Computed values

crystal & symmetry & method & 11 component of the elastic stiffness tensor in Voigt notation [GPa] & 12 component of the elastic stiffness tensor in Voigt notation [GPa] & 13 component of the elastic stiffness tensor in Voigt notation [GPa] & 33 component of the elastic stiffness tensor in Voigt notation [GPa] & 44 component of the elastic stiffness tensor in Voigt notation [GPa] & 66 component of the elastic stiffness tensor in Voigt notation [GPa] \\
\hline
Ga2Ir2CoFeHf2 & P-4m2, #115 & DFT-r2SCAN & 278 & 71.0 & 115 & 230 & 99.6 & 33.0 \\